Simulation summary

Crystal, Space group, System, Functional, Remark, Result, experiment
In₇GaP₈, Cm, "As at the P position (site 5 of 8), 1 in 16", SCAN0, -, theoretical widest DOS gap near the Fermi level EF 2.170 eV; theoretical E_LUMO − E_HOMO 2.170 eV, -
Hf₂MnFeIr₂Al₂, P4̄m2, "vanadium at the Mn position, 1 in 4", PBEsol+DMFT, -, highest long-lived on-site d-electron moment in the paramagnetic (PM) phase 2.606 μ_B; max. instantaneous d moment 2.935 μ_B, -
ScNi₄As₂, P4₂/mnm, -, PET-MAD-S 1.6 (machine-learned potential), -, volume 13.2 Å³ per atom, -
D022 titanium trialuminide, -, "Fe at the Ti position, 1 in 9", r²SCAN, -, lattice parameter a 3.821 Å; cell length c 8.485 Å; avg. dopant–NN distance (12 neighbors) 2.786 Å; relative variation of the volume per atom -1.075 %, -
Cs₂AgCl₇, C2/m, "neutral Cl-site vacancy (2-fold site), 30-atom cell", r²SCAN, -, net magnetic moment of the simulation cell (spin only) 1 μ_B; maximum local spin moment 0.266 μ_B, -
chalcopyrite cadmium germanium arsenide, -, "Ru at the Ge position, 25% Ru", MN15, -, theoretical widest DOS gap near the Fermi level EF 1.946 eV; theoretical E_LUMO − E_HOMO 1.946 eV, undoped CdGeAs2 (I-42d): band gap 0.53 eV
Ba₂FeNbO₆ (barium iron niobate), P4/mmm, "Ti at the Nb position, 1 in 4", r²SCAN, not the ground state, average DOS within approximately ±0.4 eV of the Fermi level 0.059 states/eV per atom; spin polarisation near the Fermi level 37.96 %; net magnetic moment of the simulation cell (spin only) 19 μ_B; maximum local spin moment 3.894 μ_B, -
LiHFeAsO5, P-1, "P substituting for O (site 4 of 5), 1 in 20", r²SCAN, not the ground state, substitution energy 4.91 eV, -
Cd₅Hg₇S₁₀Se₂, Pm, -, PET-OMAD-S (machine-learned potential), -, modulus of rigidity (Hill average) 14.83 GPa; VRH Young's modulus 40.99 GPa; Γ-point frequency of the computational cell's topmost phonon branch 286.1 1/cm; ΔH_mix relative to Cd₆S₅Se (R3m) and Hg₆S₅Se (R3m) 2.303 meV per atom; isotropic Poisson ratio (VRH) 0.382; aggregate compressional wave velocity VP 3.423 km s⁻¹, -
W3Cr2N5, P-6m2, "neutral Cr vacancy, 40-atom cell", r²SCAN, -, mean outward relaxation of the nearest neighbours around the defect 0.106 Å; maximum displacement of a host atom from its unrelaxed position 0.371 Å, -
L12 NbIr₃, -, "Pb at the Ir position, 1 in 24", r²SCAN, -, average DOS within approximately ±0.4 eV of the Fermi level 0.390 states/eV per atom, -
CaGa₂Al, Pnma, "neutral Ca antisite on the Ga site (4-fold site), 32-atom cell, from the pure elements", HSE06, doubtful: it includes the strain energy of another functional's geometry, E_f 1.79 eV, -
Ti₂Mn₃Si, P6₃/mmc, "(101̄0) facet, 8.2 Å film", r²SCAN, doubtful, average DOS within approximately ±0.2 eV of the Fermi level 0.984 states/eV per atom; spin polarisation near the Fermi level -17.08 %; maximum local spin moment 3.839 μ_B, -
Pd₅Au₄Bi, P4/mmm, "(110) facet, 4.7 Å film", HISS, doubtful, vacuum work function 5.04 eV, -
Hf₂TiGa₂, P4/mbm, -, r2SCAN+D3(BJ)-ATM, doubtful: it includes the strain energy of another functional's geometry, formation energy -0.54 eV per atom, -
Zr2ZnGa3, R-3m, "neutral Zn-on-Ga antisite, 24-atom cell, from the pure elements", MACE-MPA-0 (machine-learned potential), -, E_f 0.15 eV, -
MnPt₄Fe₂Co₃, P2/m, -, GGA-PBEsol, -, formation energy -0.08 eV per atom, -
Tl2Pb2Se3, P-1, "Sb substituting for Pb, 1 in 8", PET-OMat-S (machine-learned potential), -, substitution energy 0.81 eV, -
La₂AuCu₂, P4/mbm, "Co at the Cu position, 1 in 12", r2SCAN+rVV10, -, average DOS within approximately ±0.4 eV of the Fermi level 0.708 states/eV per atom, -
BaGaAlTe₄, -, "(100) film, about 8 Å thick (on the ordered crystal's own axes), with S for the outermost Te", PBEsol+D3, -, theoretical direct band gap 2.293 eV, -
CuSbS2, C2/c, "(110) surface, 9.8 Å film", HSE06, doubtful: this k-mesh is coarse for a metal, IP 5.30 eV, "CuSbS2 (Pnma): ionisation energy 4.98 eV (thermally treated, after in vacuo surface cleaning, residual Na and oxide, XPS)"
ZrSnS₂Te₂, Pm, "sheet, 3 layers", r²SCAN, -, average DOS within approximately ±0.2 eV of the Fermi level 0.250 states/eV per atom, -
Sr2Pd2Bi3, C2/m, "(100) surface, 15.9 Å film", HSE06, doubtful: it includes the strain energy of another functional's geometry, specific surface energy 0.37 J/m2, -
Mg₄In₂N, I4₁/amd, -, GGA-PBEsol, without LO-TO splitting, highest phonon wavenumber at q = 0 (without LO–TO splitting) 500 1/cm, -
KTlI₂, R3̄m, "(112̄0) facet, 4.9 Å film", MACE-MPA-0 (machine-learned potential), -, specific surface energy 0.11 J/m2, -
Fe12PtPd3, Im-3m, -, GGA-PBEsol, -, lattice parameter a 7.338 Å, -
hexagonal WSi2, P6222, "Ru substituting for Si, 16.7% Ru", HSE06, -, theoretical E_LUMO − E_HOMO 0.000 eV, -
BaCaAs₂, P6̄m2, "(112̄0) facet, 9.4 Å film", r²SCAN, doubtful, vacuum work function 2.59 eV, -
Y₆Sn₃N₂, I4/mmm, -, SevenNet-0 (machine-learned potential), -, elastic stiffness coefficient c44 10.81 GPa; Γ-point frequency of the computational cell's topmost phonon branch 451.6 1/cm; isotropic Poisson ratio (VRH) 0.377; aggregate compressional wave velocity VP 4.142 km s⁻¹; S-wave velocity of the polycrystalline material 1.841 km s⁻¹; θD from elastic constants 211.5 K, -
MoPd7, I4/mmm, -, SevenNet-l3i5 (machine-learned potential), -, modulus of rigidity (Hill average) 52.98 GPa; VRH Young's modulus 143.7 GPa; elastic stiffness coefficient c11 212.3 GPa; elastic stiffness coefficient c12 140.1 GPa; elastic stiffness coefficient c13 147.4 GPa; elastic stiffness coefficient c33 204.1 GPa, -
Ir₃PtNi₄Si₈, Pm, "neutral Si-site vacancy (site 6 of 8), 32-atom cell", r²SCAN, -, mean outward relaxation of the nearest neighbours around the defect 0.047 Å; maximum displacement of a host atom from its unrelaxed position 0.124 Å, -
MoReS₃Se, P2/m, -, r2SCAN+D3(BJ), -, mean spacing of neighbouring layers 6.234 Å, -